{"formula": "gas-phase reaction MoH2Cp2 + Si(NH2)4 → MoH(NH2)Cp2 + SiH(NH2)3", "case": "second reactant: a molecular model of an amino group; surface modeled: silicon nitride", "xc": "ωB97M-V//ωB97X-D3(BJ)", "Eckart tunneling factor at the highest transition state (100 °C)": 1, "Eckart tunneling factor at the highest transition state (200 °C)": 1, "Eckart tunneling factor at the highest transition state (300 °C)": 1, "Eckart tunneling factor at the highest transition state (400 °C)": 1}
{"formula": "gaseous TiH", "xc": "ωB97M(2)//PBE0-D3(BJ)", "energy of the broken-symmetry doublet relative to the quartet [kJ/mol]": 39.8}
{"formula": "the aqueous conversion of [CrO2Cl2(H2O)2] (octahedral, singlet) to [CrO2Cl2] (tetrahedral, singlet)", "case": "balanced by liquid water", "xc": "ωB97M-V/SMD//B3LYP-D4 with 12 explicit outer waters and a learned potential's vibrations", "remark": "not checked against measurements; unsure by about 10 kJ/mol", "standard Gibbs energy change at 25 °C [kJ/mol]": 18.0}
{"formula": "diamond cubic Si", "sg": "Fd-3m", "case": "C on Si's site next to N on Si's site, charge 0, spin 1/2, about C3v symmetry, nucleus: Si with 4 Si at 2.35 to 2.36 Å, 5.54 Å from the atom with the most spin, mean of 3 alike", "xc": "HSE06", "remark": "sensitive to the k-mesh; rough, as it's sensitive to the k-mesh; the isotropic part lacks core polarization", "isotropic ²⁹Si hyperfine coupling a [MHz]": -7.07, "axial ²⁹Si hyperfine coupling b (A∥ = a + 2b) [MHz]": -1.89}
{"formula": "single Cu adatom at a B-type step on Cu(111) with Mn in every other edge site", "xc": "r2SCAN+rVV10", "remark": "this method missed its lab check on metal adatoms; the added element's arrangement is assumed", "adsorption energy at the step's foot, from the free atom (negative if bound) [eV]": -3.816}
{"formula": "gas-phase reaction CH3CH(CH3)NCHCHNH → CH3CHCH3 + NHCHCHN", "xc": "ωB97M-V//PBE0-D3(BJ)", "remark": "not checked against measurements", "reaction enthalpy at 298 K [kJ/mol]": 321.5}
{"formula": "gaseous Ru(acac)(CO)2", "case": "name: (acetylacetonato)dicarbonylruthenium", "xc": "r2SCAN-D4//ωB97X-D3(BJ)", "remark": "not checked against measurements", "vertical ionization energy [eV]": 8.12, "adiabatic ionization energy [eV]": 7.53, "vertical electron affinity [eV]": 1.79, "adiabatic electron affinity [eV]": 1.99, "anion vertical detachment energy [eV]": 2.10}
{"formula": "gaseous MoCp(OMe)2", "case": "name: (cyclopentadienyl)dimethoxomolybdenum", "xc": "r2SCAN-D4//ωB97X-D3(BJ)", "remark": "not checked against measurements", "vertical ionization energy [eV]": 5.91, "adiabatic ionization energy [eV]": 5.70, "adiabatic electron affinity [eV]": 0.75, "anion vertical detachment energy [eV]": 0.95}
{"formula": "polar orthorhombic (Pca21) ZrO2 with Al on 6.25% of the cation sites and compensating vacancies on 1.56% of the O sites", "case": "single-domain (001) epitaxial film at 0% in-plane biaxial strain, single Zr30Al2O63 SQS, 1 ∥ long axis, 3 ∥ polarization defined relative to the fluorite phase", "xc": "LDA", "remark": "not checked against measurements", "piezoelectric constant e33 [C/m²]": -1.50, "piezoelectric constant e31 [C/m²]": -0.88, "piezoelectric constant e32 [C/m²]": -1.73, "piezoelectric constant e15 [C/m²]": -0.17, "piezoelectric constant e24 [C/m²]": 1.04}
{"formula": "the gas-phase dissociation Pd(PF3) → Pd + PF3", "xc": "ωB97M-V//ωB97X-D3(BJ)", "remark": "not checked against measurements; unsure, as CCSD(T) disagrees", "bond dissociation energy at 0 K [eV]": 1.70}
{"formula": "gas-phase dissociative ionization e⁻ + Re(NMe2) → Re⁺ + NMe2 + 2 e⁻", "xc": "ωB97M-V//ωB97X-D3(BJ)", "remark": "not checked against measurements", "thermochemical threshold energy at 0 K [eV]": 10.14}
{"formula": "gaseous chlorodimethylindium (InMe2Cl)", "case": "Cl atom (bonded to In), molecule in vacuo", "xc": "r2SCAN+rVV10", "bond length Cl-In [Å]": 2.38}
{"formula": "4H-SiC(0001), with one H on each top Si atom", "case": "reaction Si-H* + Hf(NMe2)4 → Si-Hf(NMe2)3* + HNMe2 (ligand exchange on a hydrogen-ended surface), 0.98 nm² cell", "xc": "r2SCAN+rVV10", "remark": "on the hexagonally stacked one of this polytype's two terraces", "zero-point correction to the adsorption energy before reaction [eV]": 0.01, "zero-point correction to the reaction energy (from the separated reactants to the separated products) [eV]": 0.07}
{"formula": "Si dangling bond (backed by three N) with added Cl near the interface of SiO2 on Si3N4", "case": "6.8 Å into the a-Si3N4 from interface 1", "xc": "TASK", "remark": "one site in one model; one charge is only metastable; the glass itself may hold the carrier; a lower structure may be missing; the passivant doesn't stay bonded at the defect; the defect moves or rebonds away from this site; the same calculation in HSE06 missed its lab check", "transition level above valence band of amorphous Si3N4 (+2/0) [eV]": -0.06}
{"formula": "gaseous CBr2", "case": "name: dibromomethylene", "xc": "CCSD(T)//ωB97X-D3(BJ)", "remark": "not checked against measurements", "vertical electron affinity [eV]": 1.53, "adiabatic electron affinity [eV]": 1.92, "anion vertical detachment energy [eV]": 2.16}
{"formula": "aqueous conversion of [Si(C6H4NO2)(OH)4]⁻ (octahedral, singlet, ligand bound by 1 carboxyl O and 1 ring N) to [SiO(C6H4NO2)(OH)2]⁻ (tetrahedral, singlet, ligand bound by 1 carboxyl O)", "case": "balanced by liquid water; ligand, in any protonation state: picolinate", "xc": "r2SCAN-D4/SMD//B3LYP-D4 with no outer waters", "remark": "not checked against measurements", "standard Gibbs energy change at 25 °C [kJ/mol]": 6.4}
{"formula": "gaseous MoCpCl2", "case": "name: dichloro(cyclopentadienyl)molybdenum", "xc": "ωB97M-V//ωB97X-D3(BJ)", "ground-state spin multiplicity": 4}
{"formula": "Mo(110) with one threefold-site O atom per two top-layer Mo atoms (2×1 periodicity)", "case": "C atom (in C3H9Si; bonded to 3 H and Si; one of 3 alike) of reacted SiMe3Cl (split into C3H9Si (on O) and Cl (on Mo)), areal coverage of 0.89 per square nanometer", "xc": "PBEsol ΔSCF on r2SCAN+rVV10 geometries", "remark": "not checked against measurements; other products may be lower", "core-level C 1s binding-energy shift (relative to C bonded to 3 H and Si in gaseous SiMe3Cl, after adding the adsorbate-free surface's work function) [eV]": -1.01}
{"formula": "antipolar o-HfO2 (Pbca) with 6.25% Sm cation substitution compensated by 1.56% vacancies on the O sublattice", "case": "fully relaxed, single Hf30Sm2O63 SQS", "xc": "LDA", "remark": "not checked against measurements", "energy relative to the polar Pca21 phase [meV per formula unit]": -10.6}
{"formula": "2H-MoSe2:Re (P63/mmc, [Re] = 3.2×10²⁰ cm⁻³, 2% of Mo sites)", "case": "bulk layered compound, periodic impurities in the neutral charge state, lattice vectors from r2SCAN+rVV10 before doping, SOC off", "xc": "r2SCAN on r2SCAN+rVV10 geometries", "remark": "not checked against measurements; the sampled k-points may miss some valleys", "Fermi level above the conduction band edge (undoped host with as many electrons in jellium) [eV]": 0.083}
{"formula": "tantalum disilicide", "sg": "P6222, no. 180", "case": "V_Ta–F complex, fluorine absorbed from gaseous F2 at a site bordered by 2 Si, counting the cost of creating the vacancy by moving one Ta to its elemental phase", "xc": "PBEsol on rescaled r2SCAN geometries", "remark": "not checked against measurements", "solution energy (without zero-point energy) [eV]": 1.86, "solution energy (with zero-point energy from r2SCAN) [eV]": 1.88}
{"formula": "Ti(OiPr)4 adsorbed on hydroxylated monoclinic HfO2(-111), with 2.3 terminal OH and 2.3 bridging OH per nm²", "case": "molecular adsorption, coverage 0.57 nm⁻²", "xc": "rev-vdW-DF2//r2SCAN+rVV10", "remark": "not checked against measurements", "adsorption energy (negative if bound) [eV]": -2.66}
{"formula": "Mg occupying a single Si vacancy 3.1 Å below the δ-Ni2Si(100) surface with Ni termination", "case": "axis convention b < a < c", "xc": "BEEF-vdW on rescaled rev-vdW-DF2 geometries", "remark": "the same calculation in rev-vdW-DF2 missed its lab check on pure metals", "segregation energy (from the like site 3.5 Å deep, negative if this site is favored) [eV]": 0.09}
{"formula": "gaseous InEt2", "case": "name: diethylindium", "xc": "ωB97X-D3(BJ)", "zero-point energy [eV]": 3.490}